Simulation summary

- TiNb₂O₇ (Cm): r2SCAN+SOC valence spin splitting 0.00 meV, conduction spin splitting 0.00 meV
- RbSr(BH₄)₃ (Pna2₁): r2SCAN+SOC valence spin splitting 0.00 meV, conduction spin splitting 0.00 meV
- ordered Cd₀.₅Zn₀.₅Te (Cm): r2SCAN+SOC valence spin splitting 0.00 meV, conduction spin splitting 0.00 meV
- NH₄In(C₂O₄)₂·2H₂O (P6₂22): r2SCAN+SOC valence spin splitting 0.00 meV, conduction spin splitting 0.00 meV
- Ga₅As₃S₃ (Pmm2): r2SCAN+SOC valence spin splitting 0.00 meV, valence spin splitting coefficient α 0.22 eV Å, conduction spin splitting 0.00 meV
- NaMg2CoH8 (P-3m1): r2SCAN+SOC valence spin splitting 0.00 meV, valence spin splitting coefficient α 0.00 eV Å, conduction spin splitting 0.00 meV, conduction spin splitting coefficient α 0.00 eV Å
- TlSbF₆ (R3̄m): r2SCAN+SOC valence spin splitting 0.00 meV, valence spin splitting coefficient α 0.00 eV Å, conduction spin splitting 0.00 meV, conduction spin splitting coefficient α 0.00 eV Å
- Li₄MgPoO₆ (C2): r2SCAN+SOC valence spin splitting 0.00 meV, conduction spin splitting 0.00 meV